DFT results

1. MgTiN$_2$ in R$\bar{3}$m, rhombohedral: PBEsol (remark: without LO-TO splitting) highest optical phonon frequency at Γ 680 cm^-1
2. Ca2Ir in I4/mcm, (110) surface: r2SCAN work function Φ 2.64 eV